Computed values

ZrC2 [P6/mmm]
functional: BEEF-vdW
density of electronic states g(E) within roughly 0.2 eV on either side of the Fermi level: 0.319 states/eV per atom
mean Fermi velocity ⟨vF⟩: 8.038 10⁵ m/s

TiCu2 [Fd-3m]
functional: PBEsol+SOC
density of electronic states g(E) within roughly 0.2 eV on either side of the Fermi level: 1.199 states/eV per atom
largest local spin magnetic moment μ_spin: 1.076 μ_B
highest atom-resolved orbital moment mL in absolute value: 0.013 μ_B

Ni4Au [R-3m], at 2 GPa
functional: HSE06
remark: doubtful: the cell isn't fully relaxed
density of electronic states g(E) within roughly 0.2 eV on either side of the Fermi level: 0.460 states/eV per atom
near-EF spin polarization: -51.41 %
largest local spin magnetic moment μ_spin: 1.054 μ_B

V2Ir3Sn [P4/mmm]
functional: LDA
density of electronic states g(E) within roughly 0.2 eV on either side of the Fermi level: 0.919 states/eV per atom